{"compound": "W3MoS4Te4", "space_group": "Pm", "system": "neutral S vacancy (site 1 of 4), 24-atom cell", "method": "r2SCAN+rVV10", "mean density of states in a window of roughly ±0.4 eV centred on E_F [states/eV per atom]": 0.286}
{"compound": "TaPbS2", "space_group": "P63/mmc", "system": "Bi substituting for Pb, 1 in 8", "method": "DFT-PBEsol", "remark": "doubtful", "mean density of states in a window of roughly ±0.4 eV centred on E_F [states/eV per atom]": 0.332}